DFT results

1. SnCsSb in #186: DFT-HSE06 calculated band gap 0.49 eV
2. Na2H4ScO4Cl in #129: DD-r2SCANH calculated band gap 8.53 eV